Simulation summary

Formula; Case; Functional; Remark; Thermochemical threshold energy at 0 K [eV]
gas-phase ion-pair formation e⁻ + ZrF4(PMe3) → ZrF3(PMe3)⁺ + F⁻ + e⁻; -; B2GP-PLYP-D3(BJ)//ωB97X-D3(BJ); not checked against measurements; 8.79
the gas-phase dissociative ionization e⁻ + COI2 → CI2⁺ + O + 2 e⁻; -; B2GP-PLYP-D3(BJ)//ωB97X-D3(BJ); not checked against measurements; 15.35
gas-phase dissociative electron attachment e⁻ + SiCpCl2 → SiCpCl + Cl⁻; -; B2GP-PLYP-D3(BJ)//ωB97X-D3(BJ); not checked against measurements; -0.98
the gas-phase dissociative ionization e⁻ + SiEt3Cl → SiEt2Cl⁺ + C2H5 + 2 e⁻; -; ωB97M-V//ωB97X-D3(BJ); not checked against measurements; 10.26
TeF₅⁺ formation from gas-phase TeF₆ (e⁻ + TeF₆ → TeF₅⁺ + F + 2e⁻); -; r2SCAN-D4//ωB97X-D3(BJ); not checked against measurements; 14.94
process CF₂BrI(g) + e⁻ → CF₂I(g) + Br⁺(g) + 2e⁻; -; B2GP-PLYP-D3(BJ)//ωB97X-D3(BJ); this method's mean absolute error is over its lab check's limit; 14.28
the gas-phase ion-pair formation e⁻ + AlHMe → AlMe⁺ + H⁻ + e⁻; -; PBE0-D3(BJ)//ωB97X-D3(BJ); not checked against measurements; 9.07
gas-phase ion-pair formation e⁻ + ZrCl3(OiPr) → ZrCl2(OiPr)⁺ + Cl⁻ + e⁻; -; PBE0-D3(BJ)//ωB97X-D3(BJ); not checked against measurements; 8.40
gas-phase dissociative electron attachment e⁻ + iPrOH → (CH3)2COH + H⁻; parent molecule: isopropanol; ωB97M-V//ωB97X-D3(BJ); not checked against measurements; 3.18
reaction PbF₂(g) + e⁻ → PbF⁻(g) + F(g); -; B2GP-PLYP-D3(BJ)//ωB97X-D3(BJ); not checked against measurements; 3.50
AlFBr⁺ formation from gas-phase AlF₂Br (e⁻ + AlF₂Br → AlFBr⁺ + F + 2e⁻); -; CCSD(T)//ωB97X-D3(BJ); not checked against measurements; 14.66
gas-phase dissociative electron attachment e⁻ + EtCOOH → CH3CH2CO + OH⁻; parent molecule: propionic acid; CCSD(T)//ωB97X-D3(BJ); not checked against measurements; 2.85
dissociative ionization of gaseous Ir(C₂H₄)(CO) by electron impact to give Ir(CO) + C₂H₄⁺ + 2 e⁻; -; r2SCAN-D4//ωB97X-D3(BJ); not checked against measurements; 11.95
electron-impact ion-pair formation from gas-phase Nb(SiH₃)F₄ producing NbF₄⁻ and SiH₃⁺; -; r2SCAN-D4//ωB97X-D3(BJ); not checked against measurements; 8.81
process GeF₂Br(g) + e⁻ → GeFBr(g) + F⁺(g) + 2e⁻; -; ωB97M-V//ωB97X-D3(BJ); not checked against measurements; 20.49
gas-phase dissociative electron attachment e⁻ + SH(OiPr) → SH⁻ + OiPr; -; PBE0-D3(BJ)//ωB97X-D3(BJ); not checked against measurements; 0.30